crystal	symmetry	system	theory	remark	result	lab value
MgCd₃S₂Te₂	Cm, no. 8	-	PET-MAD-S 1.6+D3(BJ) (machine-learned potential)	-	Voigt–Reuss–Hill shear modulus 14.21 GPa; Hill Young's modulus E_H 38.83 GPa; Poisson's ratio (Voigt–Reuss–Hill average) 0.366; longitudinal sound speed in the polycrystalline material 3.694 km s⁻¹; polycrystalline shear wave velocity 1.698 km s⁻¹; Debye temperature Θ_D from the average sound velocity 186.1 K	-
Sc2BAlN4	P3m1	-	DFT-PBEsol	without LO-TO splitting	highest Γ-point phonon frequency 1099 cm⁻¹	-
LaNiAl4Ge2	R-3m	-	DFT-PBEsol	-	E_form -0.52 eV atom⁻¹	-
wurtzite GaP	P63mc	+1.5% biaxial strain in the (11-20) plane	DFT-r2SCAN	-	lowest zone-center optical phonon frequency (negative if imaginary) 83.87 cm⁻¹; direction-averaged optical dielectric constant 9.319; directionally averaged long-wavelength refractive index 3.053	unstrained GaP (F-43m): electronic permittivity = 9.1 (optical dielectric constant), refractive index = 3.31
TaSb2	Immm	-	DFT-PBEsol	-	density of states within about 0.2 eV of the Fermi energy 0.865 states/eV per atom	-
NbRh₂Hg	I4/mmm, no. 139	-	DFT-r2SCAN	-	E_form -0.30 eV atom⁻¹	-
BiSb3P4Se4	P1	on the lattice of BiSb3P4S4	MACE-MPA-0+D3(BJ) (machine-learned potential)	without LO-TO splitting	highest Γ-point phonon frequency 334 cm⁻¹	-
Li₂BaO₂	P3̄m1, no. 164	-	BEEF-vdW	doubtful	reciprocal of the direction-averaged inverse hole effective mass 1.728 m₀	-
InGaSTe	P3̄m1, no. 164	-1% biaxial strain in the (0001) plane	DFT (LDA)	-	atomic volume 26.6 Å³/atom	-
Ti5VAl2C4	P-3m1	-	MACE-MPA-0 (machine-learned potential)	-	compression modulus 151 GPa	-
ZnPb₃S₃Se	R3m, no. 160	-	HISS	doubtful: it relaxed to a cell whose proportions differ from the given one's by over 8%	atomic volume 25.7 Å³/atom	-
Zr3GeO8	I-42m	-2% biaxial strain in the (110) plane	DFT-PBEsol	-	strain energy E_s 9.989 meV atom⁻¹; average in-plane stress (σ_xx + σ_yy)/2 (tensile > 0) -7.541 GPa	-
NiPd₃Zn₄As₄	P4̄3m, no. 215	-	DFT (LDA)	-	E_form -0.29 eV atom⁻¹	-
MnCu₅	Cmmm, no. 65	-	DFT-PBEsol	-	longitudinal sound speed in the polycrystalline material 5.173 km s⁻¹; polycrystalline shear wave velocity 2.611 km s⁻¹; Debye temperature Θ_D from the average sound velocity 384.1 K	-
Pt₂AuAl	P4/mmm, no. 123	-	DFT-PBEsol	without LO-TO splitting	highest Γ-point phonon frequency 207 cm⁻¹	-
SnGe₂Si₅	Pmm2, no. 25	-2.4% biaxial strain in the (100) plane	PET-OMat-S (machine-learned potential)	-	lowest zone-center optical phonon frequency (negative if imaginary) 64.25 cm⁻¹	-